Computed values

bare NiSi(010), in the setting Pnma, whose b is the shortest axis, W atom (bonded to 5 Cl, and to 2 Si and 2 Ni of the surface) of intact adsorbed WCl5, coverage 0.89 per nm² | r²SCAN+rVV10 (remark: the thin slab distorts; the surface is metastable, as it has a lower form; at best metastable, as a reacted form is lower) | shortest W-Cl bond distance: 2.31 angstrom | longest W–Cl bond: 2.62 angstrom | shortest W(adsorbate)–Si(surface) bond length: 2.53 angstrom | maximum bond length r_max(W–Si_surf): 2.79 angstrom | shortest W(adsorbate)–Ni(surface) bond length: 3.08 angstrom | maximum bond length r_max(W–Ni_surf): 3.20 angstrom
gaseous Zn(tBu), name: (tert-butyl)zinc | binary-encounter-Bethe (BEB) theory on G0W0 levels//ωB97X-D3(BJ) (remark: this method missed its lab check) | peak electron-impact TICS: 15.3 Å²